Calculated properties

formula; symmetry; functional; result
monoclinic Ga₄AlP₂As₃; Cm, #8; r2SCAN; average distance between Ga and its 4 nearest neighbours 2.418 angstrom
monoclinic In₂GaAl₄PAs₆; Cm, #8; PBE; "average distance between Ga and its 4 nearest neighbours 2.476 angstrom; average distance between In and its 4 nearest neighbours 2.633 angstrom"
monoclinic AlGa₄AsSb₄; Cm, #8; r2SCAN; "average distance between Ga and its 4 nearest neighbours 2.614 angstrom; average distance between Al and its 4 nearest neighbours 2.656 angstrom"
In4Ga4S3Se5; Pm; PBE+D3(BJ); average distance between Ga and its 4 nearest neighbours 2.485 angstrom
Ga3AlN4; Pm; PBE; average distance between Ga and its 4 nearest neighbours 1.967 angstrom
monoclinic Ga₂Al₂P₃As; Pm, #6; PBEsol; average distance between Ga and its 4 nearest neighbours 2.383 angstrom
monoclinic InGaAl₄N₆; Cm, #8; PBEsol; "average distance between Ga and its 4 nearest neighbours 1.942 angstrom; average distance between In and its 4 nearest neighbours 2.107 angstrom"
In4GaBP3As3; Cm; r2SCAN; "average distance between Ga and its 4 nearest neighbours 2.387 angstrom; average distance between B and its 4 nearest neighbours 2.172 angstrom"
orthorhombic Li₂AlGaO₄; C222₁, #20; PBE; average distance between Ga and its 4 nearest neighbours 1.869 angstrom
monoclinic Ga₆P₂As₃Sb; Cm, #8; r2SCAN; average distance between Ga and its 4 nearest neighbours 2.458 angstrom